Simulation summary

crystal  space group  system  method  remark  ¹⁷O isotropic hyperfine coupling constant [MHz]  anisotropic part b of the ¹⁷O hyperfine interaction (A∥ = a$_{iso}$ + 2b) [MHz]
quartz (silicon dioxide)  P3$_2$21, trigonal  F-As pair ($\mathrm{F_{O}}$–$\mathrm{As_{Si}}$), charge -1, spin 1/2, about C1 symmetry, nucleus: O with 1 Si at 1.58 Å and 1 As at 2.04 Å, 2.04 Å from the atom with the most spin  r²SCAN on HSE06 geometries  this charge is never the stable one; in a test radical the isotropic part was over 25% off the all-electron value  -40.0  -11.3
monoclinic hafnium dioxide  P2$_1$/c, monoclinic  Sn substitutional on Hf ($\mathrm{Sn_{Hf}}$), charge +1, spin 1/2, about C1 symmetry, nucleus: O with 1 Sn at 2.16 Å and 2 Hf at 2.17 to 2.24 Å, with the most spin  r²SCAN on HSE06 geometries  in a test radical the isotropic part was over 25% off the all-electron value  -70.3  -89.2